Simulation summary

Calculations on the (110) surface of Ti3RuPd4 [P4/mmm] (9.0 Å film) with PET-OMAD-S (machine-learned potential) yield a surface formation energy of 1.77 J/m^2.

With PET-OMat-S (machine-learned potential), we obtain for a (100)-oriented tetragonal Ge2LaMnNb surface [I-4m2, No. 119] (4.0 Å film) a surface formation energy of 1.41 J/m^2.

With HSE06, we obtain for the (10-10) surface of ThPtAl [P-62m] (18.7 Å film) (remark: doubtful: it includes the strain energy of another functional's geometry) a surface formation energy of 1.62 J/m^2.

Calculations on a (101)-oriented tetragonal AuIn4Pd surface [P4/mmm, No. 123] (3.7 Å film) with PBEsol yield a surface formation energy of 0.71 J/m^2.

With r2SCAN, we obtain for the (001) surface of GdRuO4 [P21/c] (10.8 Å film) (remark: not the ground state; doubtful: it includes the strain energy of another functional's geometry) a surface formation energy of 1.02 J/m^2.

Calculations on the (101) surface of BaCaSb [P4/nmm] (12.9 Å film) with HSE06 (remark: doubtful: it includes the strain energy of another functional's geometry) yield a surface formation energy of 0.43 J/m^2.

With vdW-DF-cx, we obtain for a (010)-oriented monoclinic Co5Ir surface [Cm, No. 8] (7.6 Å film) (remark: doubtful: it includes the strain energy of another functional's geometry) a surface formation energy of 3.49 J/m^2.

Calculations on a (11-20)-oriented trigonal Mo4Ta2W3 surface [P-3m1, No. 164] (8.9 Å film) with EAM (force field) yield a surface formation energy of 2.31 J/m^2.

Calculations on a (10-10)-oriented hexagonal Ni4Si2Zr3 surface [P-62m, No. 189] (21.8 Å film) with r2SCAN yield a surface formation energy of 2.29 J/m^2.

With r2SCAN, we obtain for a (10-10)-oriented α-O3U surface [P-3m1, No. 164] (16.3 Å film) a surface formation energy of 0.73 J/m^2.

Calculations on a (11-20)-oriented rhombohedral GaHgSbTe surface [R3m, No. 160] (8.9 Å film) with LDA (remark: doubtful: it includes the strain energy of another functional's geometry) yield a surface formation energy of 0.40 J/m^2.

With PET-OMat-S (machine-learned potential), we obtain for the (100) surface of Ti3C [Immm] (9.1 Å film) a surface formation energy of 2.49 J/m^2.

Calculations on a (001)-oriented orthorhombic CSi3 surface [Cmcm, No. 63] (8.3 Å film) with PBEsol yield a surface formation energy of 1.58 J/m^2.

With SCAN, we obtain for a (010)-oriented monoclinic As2Ca surface [P2_1/m, No. 11] (3.8 Å film) (remark: doubtful: it includes the strain energy of another functional's geometry) a surface formation energy of 0.67 J/m^2.

With LDA, we obtain for a (110)-oriented tetragonal Al3CuNi4 surface [P4/mmm, No. 123] (10.2 Å film) (remark: doubtful: it includes the strain energy of another functional's geometry) a surface formation energy of 2.05 J/m^2.

With PBEsol, we obtain for a (100)-oriented tetragonal Ba8Ca surface [I4/mmm, No. 139] (12.8 Å film) a surface formation energy of 0.44 J/m^2.

With HSE06, we obtain for a (110)-oriented monoclinic Au3Ga2Y surface [C2/m, No. 12] (8.5 Å film) (remark: doubtful: it includes the strain energy of another functional's geometry) a surface formation energy of 1.10 J/m^2.

With r²SCAN+SOC, we obtain for a (110)-oriented cubic AuCa2Pd surface [Fm-3m, No. 225] (12.5 Å film) a surface formation energy of 0.75 J/m^2.

With PBEsol, we obtain for a (110)-oriented tetragonal Co4Cr surface [I4/m, No. 87] (7.7 Å film) (remark: doubtful) a surface formation energy of 3.43 J/m^2.

With PBEsol+D3(BJ), we obtain for the (010) surface of HgZn3Te4 [Cm] (8.7 Å film) (remark: doubtful: it includes the strain energy of another functional's geometry) a surface formation energy of 0.53 J/m^2.

With PBEsol, we obtain for a (100)-oriented monoclinic Co2Ni8Zn surface [C2/m, No. 12] (12.2 Å film) a surface formation energy of 3.06 J/m^2.

Calculations on a (110)-oriented cubic CHf2 surface [Fd-3m, No. 227] (8.1 Å film) with HSE06 (remark: doubtful: it includes the strain energy of another functional's geometry) yield a surface formation energy of 3.13 J/m^2.

With HSE06, we obtain for a (100)-oriented orthorhombic AsCuSe2 surface [Pna2_1, No. 33] (3.8 Å film) a surface formation energy of 0.08 J/m^2.

With r2SCAN, we obtain for a (110)-oriented monoclinic As2BRb3 surface [C2/c, No. 15] (6.5 Å film) a surface formation energy of 0.23 J/m^2.